Calculated properties

AgFe4MnSe8 (space group F-43m) / PBEsol+DMFT (remark: not the ground state) / largest lasting moment of a d shell in the paramagnet: 4.181 μB / largest instantaneous moment of a d shell: 4.265 μB
B4 Mn1 (space group Immm), -2.4% biaxial strain in the (100) plane / PBEsol+DMFT / largest lasting moment of a d shell in the paramagnet: 0.447 μB / largest instantaneous moment of a d shell: 1.780 μB / mass enhancement of the quasiparticles: 2.014
In2 Pd6 Sb1 Sn1 (space group P-6m2) / PBEsol+DMFT / largest lasting moment of a d shell in the paramagnet: 0.019 μB / largest instantaneous moment of a d shell: 0.691 μB / mass enhancement of the quasiparticles: 1.017
Heusler Co2MnGa (space group Fm-3m) / PBEsol+DMFT / largest lasting moment of a d shell in the paramagnet: 3.298 μB / largest instantaneous moment of a d shell: 3.509 μB
CoNi2Zn (space group P4mm) / PBEsol+DMFT / largest lasting moment of a d shell in the paramagnet: 0.897 μB / largest instantaneous moment of a d shell: 1.580 μB / mass enhancement of the quasiparticles: 2.312
S2 Se4 Sn1 V2 (space group C2/m) / PBEsol+DMFT / largest lasting moment of a d shell in the paramagnet: 0.246 μB / largest instantaneous moment of a d shell: 1.795 μB / mass enhancement of the quasiparticles: 1.221
Ca1 Co1 P2 Rh1 (space group I-4m2) / PBEsol+DMFT / largest lasting moment of a d shell in the paramagnet: 0.380 μB / largest instantaneous moment of a d shell: 1.407 μB / mass enhancement of the quasiparticles: 1.474
Co1 Ir2 Si4 (space group C2/m) / PBEsol+DMFT / largest lasting moment of a d shell in the paramagnet: 0.238 μB / largest instantaneous moment of a d shell: 1.335 μB / mass enhancement of the quasiparticles: 1.287
Hf6RuTeSe (space group P-6) / PBEsol+DMFT / largest lasting moment of a d shell in the paramagnet: 0.000 μB / largest instantaneous moment of a d shell: 1.497 μB / mass enhancement of the quasiparticles: 1.011
Cl1 Cr1 S1 (space group Pmmn) / PBEsol+DMFT / largest lasting moment of a d shell in the paramagnet: 3.120 μB / largest instantaneous moment of a d shell: 3.318 μB
Cu1 Se1 Te1 V6 (space group P-6), on the lattice of Ti6CuTeSe / PBEsol+DMFT / largest lasting moment of a d shell in the paramagnet: 0.649 μB / largest instantaneous moment of a d shell: 2.138 μB / mass enhancement of the quasiparticles: 1.659
Ni4 Ta3 (space group I4/mmm), +1% uniaxial strain along [100] / PBEsol+DMFT / largest lasting moment of a d shell in the paramagnet: 0.047 μB / largest instantaneous moment of a d shell: 1.042 μB / mass enhancement of the quasiparticles: 1.136
Rh4Au2Ni5 (space group P-1), on the lattice of Co2Rh4Ni5 / PBEsol+DMFT / largest lasting moment of a d shell in the paramagnet: 0.229 μB / largest instantaneous moment of a d shell: 1.258 μB / mass enhancement of the quasiparticles: 1.589
F6 Hg1 Mn1 (space group C2/m) / PBEsol+DMFT / largest lasting moment of a d shell in the paramagnet: 2.958 μB / largest instantaneous moment of a d shell: 3.111 μB
Cl6 In1 K1 Ti1 Tl1 (space group R3), +2% biaxial strain in the (11-20) plane, other dimensions held / PBEsol+DMFT / largest lasting moment of a d shell in the paramagnet: 1.008 μB / largest instantaneous moment of a d shell: 1.390 μB
SrCaNb2O6 (space group Pmn21) / PBEsol+DMFT / largest lasting moment of a d shell in the paramagnet: 0.230 μB / largest instantaneous moment of a d shell: 1.497 μB / mass enhancement of the quasiparticles: 1.279